Calculated properties

Within ωB97M-V//ωB97X-D3(BJ), the gas-phase dissociative ionization e⁻ + CrCpF → CrF + Cp⁺ + 2 e⁻ (remark: not checked against measurements) is found to have a thermochemical threshold energy at 0 K of 11.53 eV.

the gas-phase dissociative electron attachment e⁻ + Ta(NEt)Cl3 → Ta(NEt)Cl2 + Cl⁻ was studied in CCSD(T)//ωB97X-D3(BJ) (remark: not checked against measurements), where its thermochemical threshold energy at 0 K equals 1.35 eV.

the gas-phase ion-pair formation e⁻ + Mg(NHMe)(NEtMe) → Mg(NHMe)⁻ + NEtMe⁺ (rearranged) + e⁻ was studied in ωB97M-V//ωB97X-D3(BJ) (remark: not checked against measurements), where its thermochemical threshold energy at 0 K equals 7.08 eV.

the gas-phase dissociative ionization e⁻ + SbH2(NHtBu) → SbH2 + NHtBu⁺ (rearranged) + 2 e⁻ was studied in ωB97M-V//ωB97X-D3(BJ) (remark: not checked against measurements), where its thermochemical threshold energy at 0 K equals 7.23 eV.

the gas-phase dissociative electron attachment e⁻ + Zr(OMe)4(NHMe2) → Zr(OMe)3(NHMe2)⁻ + OCH3 was studied in r2SCAN-D4//ωB97X-D3(BJ) (remark: not checked against measurements), where its thermochemical threshold energy at 0 K equals 4.71 eV.

the gas-phase dissociative ionization e⁻ + MnCp(CO)2(PF3) → MnCp(CO)(PF3)⁺ + CO + 2 e⁻ was studied in B2GP-PLYP-D3(BJ)//ωB97X-D3(BJ) (remark: not checked against measurements; the double hybrid and the other functionals disagree; a ground state's spin is unsure), where its thermochemical threshold energy at 0 K equals 10.44 eV.

Within CCSD(T)//ωB97X-D3(BJ), the reaction HfCl$_3$(NSi$_2$H$_6$)(g) + e⁻ → HfCl$_3$⁺(g) + NSi$_2$H$_6$(g) + 2e⁻ (remark: not checked against measurements) is found to have a thermochemical threshold energy at 0 K of 12.88 eV.

Within B2GP-PLYP-D3(BJ)//ωB97X-D3(BJ), the gas-phase ion-pair formation e⁻ + PMe2(OiPr) → PMe2⁻ + OiPr⁺ (rearranged) + e⁻ (remark: not checked against measurements) is found to have a thermochemical threshold energy at 0 K of 8.74 eV.